First-principles data

* LaPdSi (P63/mmc): HISS density of electronic states g(E) within roughly 0.2 eV on either side of the Fermi level 0.464 states/eV per atom
* Z-phase CrTaN (P4/nmm), +0.75% equibiaxial strain in (001): MACE-MPA-0 (machine-learned potential) (remark: without LO-TO splitting) highest optical phonon frequency at Γ 402 1/cm
* ordered ZnS₀.₆Se₀.₂Te₀.₂ (Imm2): DFT-HSE06 Debye characteristic temperature from elastic data 301.8 K
* ordered Sr₀.₅Ca₀.₅IrSi (P4mm): DFT-HSE06 elastic stiffness constant C33 29.97 GPa, elastic stiffness constant C44 36.87 GPa, Poisson's ratio from the Hill-averaged bulk and shear moduli 0.154, longitudinal acoustic velocity (polycrystalline average) 3.968 km/s, transverse acoustic velocity vT in polycrystalline form 2.537 km/s, Debye characteristic temperature from elastic data 295.9 K